DFT results

Calculations on the (11-20) surface of NiAs-type PtSn [P63/mmc] (8.2 Å film) with DFT (r2SCAN) yield a density of electronic states g(E) within roughly 0.2 eV on either side of the Fermi level of 0.568 states/eV per atom.
With vdW-DF-cx, we obtain for the (001) surface of Ni2AuSn [Cmcm] (4.3 Å film) a density of electronic states g(E) within roughly 0.2 eV on either side of the Fermi level of 0.729 states/eV per atom.
With DFT (PBE), we obtain for a sheet of TaS2 [R-3m] (3 layers) a density of electronic states g(E) within roughly 0.2 eV on either side of the Fermi level of 0.481 states/eV per atom.
With DFT-LDA, we obtain for a sheet of InVSe4 [Pmn21] (2 layers) a density of electronic states g(E) within roughly 0.2 eV on either side of the Fermi level of 0.515 states/eV per atom.
Calculations on the (0001) surface of Cu3Sn [P63/mmc] (4.3 Å film) with DFT (PBE) yield a density of electronic states g(E) within roughly 0.2 eV on either side of the Fermi level of 0.487 states/eV per atom.
Calculations on a (001)-oriented film of HfNi (about 10 Å thick) with PBE+SOC yield a density of electronic states g(E) within roughly 0.2 eV on either side of the Fermi level of 0.785 states/eV per atom.
With AM05, we obtain for Ni3Al4 [C2/m] a density of electronic states g(E) within roughly 0.2 eV on either side of the Fermi level of 0.497 states/eV per atom.
With DFT (PBE), we obtain for FeCu3 [P4/mmm] a density of electronic states g(E) within roughly 0.2 eV on either side of the Fermi level of 0.626 states/eV per atom, an average band velocity magnitude at E_F of 4.321 10⁵ m/s, a spin polarisation near the Fermi level of -49.30 %, a VRH shear modulus G of 54.12 GPa, a Young's modulus (Voigt–Reuss–Hill average) of 144.2 GPa and a C11 of 239.6 GPa.